Calculated properties

Hf2WGa3 [R-3m] by MACE-MPA-0 (machine-learned potential) → G_VRH 76.34 GPa, Hill-averaged Young's modulus 201.3 GPa, elastic stiffness constant C11 249.2 GPa, elastic stiffness constant C12 136.1 GPa, elastic stiffness constant C13 134.4 GPa, elastic stiffness constant C33 383.9 GPa
TiTcCoSn [F-43m] by MACE-MPA-0 (machine-learned potential) → G_VRH 85.66 GPa, Hill-averaged Young's modulus 223.5 GPa, elastic stiffness constant C11 290.4 GPa, elastic stiffness constant C12 140.5 GPa, elastic stiffness constant C44 93.65 GPa, Poisson's ratio from the Hill-averaged bulk and shear moduli 0.304
Co₃NiPt₄ [P1, triclinic] by SevenNet-l3i5 (machine-learned potential) → G_VRH 63.27 GPa, Hill-averaged Young's modulus 174.4 GPa, highest zone-center phonon frequency of the computed cell 279.1 cm^-1, Poisson's ratio from the Hill-averaged bulk and shear moduli 0.378, polycrystalline longitudinal sound velocity 4.531 km/s, polycrystalline transverse sound velocity 2.005 km/s
ZrTi6N7 [R-3m] by MACE-MPA-0 (machine-learned potential) → G_VRH 153.4 GPa, Hill-averaged Young's modulus 382.2 GPa, elastic stiffness constant C11 445.2 GPa, elastic stiffness constant C12 139.3 GPa, elastic stiffness constant C13 165.3 GPa, elastic stiffness constant C33 423.3 GPa
MgSe [I-43m] by PBEsol → G_VRH 7.28 GPa, Hill-averaged Young's modulus 20.41 GPa, elastic stiffness constant C11 37.25 GPa, elastic stiffness constant C12 33.30 GPa, elastic stiffness constant C44 16.00 GPa, Poisson's ratio from the Hill-averaged bulk and shear moduli 0.402
CaTaN₂ [R3̄m, rhombohedral] by PET-MAD-S 1.6 (machine-learned potential) → G_VRH 141.3 GPa, Hill-averaged Young's modulus 345.7 GPa, elastic stiffness constant C11 424.7 GPa, elastic stiffness constant C12 121.8 GPa, elastic stiffness constant C13 100.0 GPa, elastic stiffness constant C33 384.9 GPa
ordered In₀.₅Ga₀.₅Se [Imm2, orthorhombic] by SevenNet-l3i5+D3(BJ) (machine-learned potential) → G_VRH 12.14 GPa, Hill-averaged Young's modulus 31.89 GPa, Poisson's ratio from the Hill-averaged bulk and shear moduli 0.313
BaCoSi [P4/nmm] by MACE-MPA-0 (machine-learned potential) → G_VRH 16.44 GPa, Hill-averaged Young's modulus 41.23 GPa, elastic stiffness constant C11 78.51 GPa, elastic stiffness constant C12 0.98 GPa, elastic stiffness constant C13 16.44 GPa, elastic stiffness constant C33 35.47 GPa